Simulation summary

monoclinic ZrO₂, Zr self-interstitial, charge -1, spin 1/2, about C1 symmetry, nucleus: Zr with 7 O at 2.04 to 2.34 Å, 4.19 Å from the atom with the most spin; r2SCAN on HSE06 geometries (remark: hardly checked against measurements for such a metal; much of the isotropic part may be the PAW potential's error; the isotropic part is numerically unsure by about 3 MHz; the orbital term is left out, and may be large; the isotropic part lacks core polarization; in a test radical the isotropic part was over 25% off the all-electron value); isotropic component of the ⁹¹Zr hyperfine tensor -5.45 MHz
ordered Hf₀.₅Zr₀.₅O₂ (Pc, no. 7), O self-interstitial neighboring a H interstitial, polar orthorhombic phase, Hf and Zr in alternate (001) planes, charge 0, spin 1/2, about C1 symmetry, nucleus: Zr with 7 O at 2.10 to 2.24 Å, 3.6 Å from the atom with the most spin; DD-PBE0 on HSE06 geometries (remark: this charge is never the stable one; the isotropic part is numerically unsure by about 3 MHz; the isotropic part lacks core polarization); isotropic component of the ⁹¹Zr hyperfine tensor 7.02 MHz
ZrSiO₄ (I4₁/amd, no. 141), vacancy on the Zr sublattice, charge -3, spin 1/2, about Cs symmetry, nucleus: Zr with 8 O at 1.97 to 2.38 Å, 2.37 Å from the atom with the most spin; DD-PBE0 on HSE06 geometries (remark: this charge is never the stable one; the state is in doubt; the isotropic part is numerically unsure by about 3 MHz; the isotropic part lacks core polarization); isotropic component of the ⁹¹Zr hyperfine tensor 7.77 MHz